Simulation summary

monoclinic LuIn$_3$O$_6$ (C2, no. 5), without spin polarization / DFT (r2SCAN) / volumetric mass density 7.67 g/cm³ / E$_{coh}$ 5.20 eV per atom
ScGeNbO6 (P-1) / DFT (r2SCAN) / volumetric mass density 5.26 g/cm³ / formation energy ΔE$_{cp}$ relative to the most competing phases 54 meV per atom / E$_{coh}$ 6.28 eV per atom
orthorhombic YPdAs (Pnma, no. 62) / DFT (r2SCAN) / E$_f$ -1.31 eV per atom
monoclinic WNi$_3$ (C2/m, no. 12) / DFT (r2SCAN) / net magnetic moment μ 0.00 μB/atom